Simulation summary

A Si_Hf-Lu_Hf pair in m-HfO₂ (charge 0, spin 1/2, about C1 symmetry, nucleus: O with 3 Hf at 2.11 to 2.16 Å and 1 O at 2.12 Å, with the most spin) was studied in HSE06 hybrid DFT (remark: a lower, rearranged state exists), where its smallest-magnitude principal value of the ¹⁷O hyperfine tensor equals 3.43 MHz, its principal component of A(¹⁷O) with the second-largest magnitude equals 3.89 MHz, its largest-magnitude principal value of the ¹⁷O hyperfine tensor equals -236 MHz and its A_iso^core(¹⁷O) equals 68.3 MHz. Within r²SCAN+rVV10, the etch step (*O)3Si(OH) + HF(g) + NH3(g) → (*O)2SiF(OH) + *OH + NH3(g) (HF breaking the Si-O back bond, with NH3 as the proton's relay) on amorphous SiO₂ surface bearing 1.4 free OH groups per square nanometer (at the Si that starts bonded to O at 1.62, O at 1.63, O at 1.65 and O at 1.66 Å, whose 1.66 Å bond breaks, 1.45 nm² cell) (remark: one patch of a glass that a learned potential made; one site of one small amorphous model; other bonds change too; the surface is metastable, as it has a lower form) is found to have a theoretical post-step slab gap (thin slab, incl. surface states, free of gaseous products) of 5.73 eV. Within rev-vdW-DF2, RuCp2 adsorbed on Ru(10-15) precovered with 8.9 O per nm² (1.69 nm² cell) (remark: the layer rearranges into a higher form than its reference, and a lower one may exist; an adsorbate's ring lies on the surface, and has nearly left its metal; the layer has a lower arrangement that the search missed; the search may have missed a lower arrangement of the layer) is found to have an adsorbate net charge from Bader charge analysis of -0.12 e, an adsorption-induced work function change of -0.79 eV and a maximum harmonic vibrational wavenumber of the adsorbate of 3136 cm⁻¹. F at the Cu(111)/α-Al₂O₃(0001) coincidence interface with Al-terminated α-Al₂O₃ (one solute atom per 0.72 nm², matched at 13:4 surface cells, rotated by 13.9°, Al2O3 strained by -4.2% and -4.2%) was studied in DFT (PBEsol) (remark: the same calculation in r2SCAN missed its lab check; an idealized interface, with no sites tried inside the Al2O3; the cell's two interfaces act on each other across the thin layer; the fracture surfaces are metastable), where its Rice-Wang ΔW_sep per solute, solute retained on the cleaved Cu surface (< 0 embrittling) equals -1.04 eV. Within DD-PBE0 on HSE06 geometries, the Ir_Ga defect in wurtzite GaN (charge +1, spin 1/2, about Cs symmetry, nucleus: Ir with 4 N at 1.97 to 2.00 Å, part of the defect and with the most spin) (remark: transition-metal guests' couplings missed their lab check; much of the isotropic part may be the PAW potential's error; the PAW potential made test molecules' isotropic parts too large; the orbital term is left out, and may be large; the isotropic part lacks core polarization) is found to have a ¹⁹³Ir isotropic hyperfine coupling constant A_iso of -66.2 MHz. The reaction B-C + HBr → B-Br + H-C of one molecule with one B-C bond in Si₂₈B₂₄N₅₄C₈H₁₀ model of amorphous SiBCN with 8 at.% hydrogen (mean over 3 typical bonds) was studied in r²SCAN+rVV10 (remark: this method missed its lab check on reaction energies; the glass is a bond-switching model; this glass's gap and easiest reactions may be those of defects; many such bonds gave no path), where its reaction energy relative to the gas-phase molecule and the pristine glass (negative = exothermic) equals 0.54 eV. Within r2SCAN meta-GGA, an O atom (bonded to 2 In and 2 Zn; 3.37 Å from the defect) at an O vacancy with one H 2.0 Å away (charge -1; as H on metal; the missing O was bonded to 1 In, 1 Ga and 1 Zn; the metals nearest to the vacant site are Zn at 1.6 Å, Ga at 1.7 Å, In at 2.3 Å, Zn at 3.4 Å and In at 3.4 Å) in amorphous In-Ga-Zn-O (In:Ga:Zn = 5:1:6) (remark: such values missed their lab check; a learned potential made the glass; it may ionize in a larger cell; metals trap two of the electrons, and in HSE06 such forms are almost never as stable as charge +1; the sign means little, as η is near 1) is found to have a C_Q(¹⁷O) of 3.32 MHz and an asymmetry parameter η of the electric field gradient tensor of 0.92. Within r²SCAN with HSE06 band edges, the S_F defect in rhombohedral AlF₃ (remark: the carriers may be the host's own; a charge may not be stable; this method missed its lab check) is found to have a q_max (stable charge states) of 5 e.